First-principles data

When the (001) surface of Hf2CoN2 (I4/mmm) (17.4 Å film) is calculated with rMS-RPBEl (remark: doubtful: it includes the strain energy of another functional's geometry), the surface energy is 1.3 J/m2. We ran HSE06 on CuGaSnSe4 (I-4) and found that its computed largest gap near EF is 1.433 eV and its computed E_gap (HOMO-LUMO) is 1.433 eV. In the lab, CuGaSnSe4 (tetragonal) shows a band gap of 1.42 eV. We ran PBEsol on Cd_Ag in SrPd4Ag (F-43m) (Cd doping level: 12.5%) and found that its near-Fermi-level density of states (DOS, window half-width ≈ 0.4 eV) is 0.614 states/eV per atom. We ran PBEsol+SOC on the (001) surface plane of B1 USb (d_slab = 15.2 Å) and found that its magnetic moment per atom is 1.1 Bohr magnetons per atom. When S substituting for O (site 2 of 3) in Al4CO4 (Cmc21) (3.12% S) is calculated with HSE06, the lattice parameter a is 5.771 Å, the cell parameter along the b axis is 8.569 Å, the lattice constant c is 9.115 Å, the mean distance between the dopant and its 3 nearest neighbours is 2.209 Å and the per-atom volume change ΔV/V0 is 1.049 %. When Sn2Pb2HgSe5 (Cm) is calculated with MACE-MPA-0 (machine-learned potential) (remark: doubtful: the cell and its end members may not have kept one structure), the E_mix (ref. Sn4HgSe5 and Pb4HgSe5, both C2/m) is -0.168 meV/atom. We ran LDA on neutral Vac_Mg in Mg2ScZn9 (C2/m) (simulation box of 36 atoms) and found that its near-Fermi-level density of states (DOS, window half-width ≈ 0.4 eV) is 0.368 states/eV per atom. We ran mTASK on the (0001) surface of Pd3Zn2Al2 (R-3m) (13.6 Å film) and found that its near-Fermi-level density of states (DOS, window half-width ≈ 0.2 eV) is 0.288 states/eV per atom.